## Ag6IrF12 [R-3]
r²SCAN results
calculated density: 6.26 g/cc
formation energy with respect to competing phases: -6 meV per atom
cohesive energy: 3.22 eV per atom
DOS at E$_F$: 0.39 per eV per atom

## yttrium chromite [Pnma, No. 62]
Boltzmann equation in r2SCAN+U results
remark: without scattering by spins
lattice thermal conductivity anisotropy κ$_{max}$/κ$_{min}$ at 300 K (r2SCAN+U, BTE): 1.02
minimum over directions of the lattice thermal conductivity κ$_l$ at 300 K from Boltzmann transport using r2SCAN with a Hubbard U correction: 9.49 W/(m·K)
r2SCAN+U direction-averaged lattice thermal conductivity κ$_L$ at 300 K: 9.58 W/(m·K)

## low-temperature tetragonal (LTT) Nd$_2$NiO$_4$
r²SCAN results
remark: 4f moments left out
magnetic moment: 0.00 Bohr magnetons per atom

## NOZr$_3$ [C2/m, No. 12], no spin
r2SCAN+rVV10 results
average volume per atom: 14.3 Å3/atom